Crystal, Space group, Theory, Remark, "Near-Fermi-level density of states (DOS, window half-width ≈ 0.2 eV) [states/eV per atom]"
hexagonal CaAgBi, P-6m2, GAM, doubtful: it relaxed to a cell whose proportions differ from the given one's by over 8%, 0.462